Computed values

With r²SCAN on HSE06 geometries, we obtain for As_{Zn} in wurtzite zinc oxide (charge +2, spin 1/2, about C3v symmetry, nucleus: Zn with 4 O at 1.93 to 2.09 Å, 3.33 Å from the atom with the most spin, mean of 6 alike) (remark: this charge is never the stable one) a quadrupole coupling eQVzz/h of ⁶⁷Zn of 23.5 MHz and a net spin on the atom (in its Voronoi cell) of 0.008 electrons.
Calculations on Sn on Ga's site next to a vacancy of Ga in InGaZnO4 (P2/m) (Ga and Zn ordered in rows, charge -1, spin 1/2, about C1 symmetry, nucleus: Zn with 4 O at 1.91 to 1.98 Å, 2.3 Å from the atom with the most spin) with PBEsol on HSE06 geometries (remark: this charge is never the stable one) yield a quadrupole coupling eQVzz/h of ⁶⁷Zn of -10.5 MHz and a net spin on the atom (in its Voronoi cell) of 0.043 electrons.